Simulation summary

r2SCAN run on monoclinic Ga3In3Sb2As4 (Cm) finished: ω_max(Γ) of the simulation cell = 237.0 cm-1, E_mix (ref. InGaSb2 and InGaAs2, both R3m) = 17.05 meV per atom
PBE run on monoclinic Hg2Cd3S4Se (Cm), neutral S self-interstitial (S_i), 30-atom cell, from the pure elements finished: E_f = 1.4 eV